formula & space group & system & theory & refractive index at 589 nm with excitons & experiment \\
\hline
BrClH$_4$Hg$_2$N$_2$ & Pmm2 & -2.4% (001) biaxial strain & HSE06+BSE & 2.131 & - \\
GeMgO$_3$ ilmenite & - & -1.5% uniaxial strain parallel to [1$\bar{1}$00] & HSE06+BSE & 1.894 & unstrained GeMgO3 (phase not stated): refractive index 1.741 (at 589 nm, least principal value) \\
strontium lithium sulfide (SrLi$_2$S$_2$) & I4$_1$/amd & - & G0W0+BSE & 2.150 & - \\
beta-O$_3$Te & - & - & HSE06+BSE & 2.205 & - \\
CaSe & R-3m & - & HSE06+BSE & 2.218 & CaSe (B1, Fm-3m): refractive index 2.274 (at 589 nm) \\
3C-AlN & - & pressurized to 12 GPa & G0W0+BSE & 2.167 & AlN (wurtzite, P63mc) at ambient pressure: refractive index 2.2 (300 K) \\
BGaN$_2$ & P3m1 & +1% (0001) biaxial strain & G0W0+BSE & 2.378 & - \\
zirconium oxide (ZrO$_2$) & P4$_2$/nmc & shear strain of +1.5% between the [001] and [110] directions & HSE06+BSE & 2.352 & ZrO2 (tetragonal, P42/nmc): refractive index 2.05 (film, visible region, approximate) \\
Ba2SrTa2O8 & R-3m & - & G0W0+BSE & 1.944 & - \\
yttrium sulfide (YS$_2$) & C2/m & - & HSE06+BSE & 2.774 & - \\
magnesium gallium hafnium oxide (MgGa$_2$HfO$_6$) & R3 & -1.5% uniaxial strain parallel to [0001] & HSE06+BSE & 2.062 & - \\
tin oxide (SnO$_2$) & C2/m & - & G0W0+BSE & 1.992 & SnO2 (P42/mnm): refractive index 1.997 (at 589 nm) \\
calcium tin oxide (Ca$_2$SnO$_4$) & Pbam & - & HSE06+BSE & 1.975 & - \\
BaO$_3$Si & P2$_1$2$_1$2$_1$ & -3.6% biaxial strain parallel to (100), zero out-of-plane strain & HSE06+BSE & 1.806 & unstrained BaO3Si (P212121): refractive index 1.67 \\
wurtzite MgTe & P6$_3$mc & shear strain of +1.8% between the [1$\bar{1}$00] and [11$\bar{2}$0] directions & HSE06+BSE & 2.744 & - \\
post-perovskite Al$_2$O$_3$ & - & pressurized to 4.5 GPa & HSE06+BSE & 1.844 & Al2O3 (sapphire, R-3c) at ambient pressure: refractive index 1.76 (visible) \\
mercury fluoride (HgF) & I4/mmm & pressurized to 1 GPa & G0W0+BSE & 2.226 & - \\
potassium aluminum selenide (KAlSe$_2$) & I$\bar{4}$2d & - & G0W0+BSE & 2.253 & - \\
HNbSSe & R3m & uniaxial [11$\bar{2}$0] strain of -4.5%, laterally clamped & HSE06+BSE & 3.792 & - \\
Al$_2$LuO$_6$Y & P-3m1 & +1% uniaxial strain along [1-100] & HSE06+BSE & 1.980 & - \\
Ruddlesden-Popper O$_4$SnSr$_2$ & I4/mmm & -1% uniaxial strain parallel to [110] & HSE06+BSE & 2.021 & - \\
As$_2$O$_3$ & R3m & - & HSE06+BSE & 2.022 & As2O3 (claudetite): refractive index 1.92 (at 589 nm, anisotropic crystal) \\
Cl$_6$Ge$_2$Pb & C2/m & - & HSE06+BSE & 2.215 & - \\
magnesium gallium aluminum oxide (Mg$_2$GaAl$_3$O$_8$) & R3m & +1.2% (10$\bar{1}$0) biaxial strain & G0W0+BSE & 1.773 & - \\